First-principles data

Ti5Zn2Ga5 (C2/m)
functional: r2SCAN
volume: 15.6 Å3/atom

LaPtAl (Pbcm)
functional: r2SCAN
volume: 22.2 Å3/atom